First-principles data

Formula, Case, Theory, Remark, Result
a-SiO2 surface at a coverage of 4.1 Si-CH3 nm⁻², "etch step (*O)2Si(CH3)2 + HF(g) → (*O)2SiF(CH3) + CH4(g) (HF replacing CH3), at the silicon atom that originally has 1.64 and 1.65 Å Si-O bonds and 1.84 and 1.85 Å Si-C bonds, losing the 1.84 Å bond, 1.45 nm² per cell", RPBE//r²SCAN+rVV10, r2SCAN+rVV10 missed its lab check on barriers; may include the release of crowding strain; one patch of a glass that a learned potential made; one site of one small amorphous model, activation barrier relative to the adsorbed reactants 2.00 eV; ΔE‡ measured from the separated reactants 1.82 eV; reverse barrier from the adsorbed products 4.32 eV
H-Si(111) surface with each top Si atom singly terminated, "etch step (*Si)SiCl3 + H2O(g) → *SiH + SiCl3(OH)(g) (H2O breaking the last Si-Si back bond), simulation cell of 1.15 nm²", HSE06-D3(BJ)//r²SCAN+rVV10, r2SCAN+rVV10 missed its lab check on barriers, "activation barrier relative to the adsorbed reactants 1.87 eV; ΔE‡ measured from the separated reactants 1.68 eV; reverse barrier from the adsorbed products 2.37 eV; effective activation energy Ea,eff (largest rise from any state to any subsequent state, desorption included) 1.87 eV"
"H-covered Si(001)-2×1, with its top layer of Ge", "reaction H* + H* → H2(g) (recombinative desorption; both atoms leave one Ge atom) with both atoms from the first of two neighbouring top atoms that aren't dimerised (GeH-H and GeH-H), A = 2.36 nm² per surface cell", HSE06-D3(BJ)//r²SCAN+rVV10, r2SCAN+rVV10 missed its lab check on barriers, activation energy barrier (Ea) 1.73 eV; reverse barrier from the adsorbed products 0.62 eV
"hydroxylated α-Al2O3 substrate, (0001) face, bridging OH site density 15.3 nm⁻²", "reaction O-H* + O-SiH3* → (O)2SiH2* + H2 (later ligand exchange; following O-H* + SiH3(NiPr2) → O-SiH3* + HNiPr2; the grafted Si is bonded to one O of the surface), A = 1.37 nm² per surface cell", ωB97M-V//r²SCAN+rVV10, r2SCAN+rVV10 missed its lab check on barriers, activation energy barrier (Ea) 1.52 eV; reverse barrier from the adsorbed products 1.87 eV